First-principles data

According to DFT-r2SCAN, an added oxygen atom in amorphous Ta50C25N25 (ensemble average over cells) (remark: not checked against measurements; a saddle's energy may be too low, if the glass itself settled; a learned potential made the glass) has a zero-point correction to the activation energy of permeation (from triplet O2 gas) of 0.02 eV.
According to DFT-r2SCAN, an extra F atom in amorphous TiN (mean over cells) (remark: not checked against measurements; a cell of the glass isn't fully settled; a learned potential made the glass) has a zero-point correction to the activation energy of permeation (from F2 gas) of 0.03 eV.
At the DFT-r2SCAN level, an added nitrogen atom in amorphous MoN (ensemble average over cells) (remark: not checked against measurements; the glass itself settled at a saddle, which makes this unsure; one hop may have a higher saddle; the chain of hops may not join up in DFT; leaves out a cell with no converged saddle; exchange with the host's own atoms wasn't searched, and may be easier; a learned potential made the glass) shows a zero-point correction to the activation energy of permeation (from N2 gas) of 0.00 eV.
At the DFT-r2SCAN level, an added chlorine atom in amorphous MoN (ensemble average over cells) (remark: not checked against measurements; leaves out a cell with no converged saddle; a learned potential made the glass) shows a zero-point correction to the activation energy of permeation (from Cl2 gas) of 0.03 eV.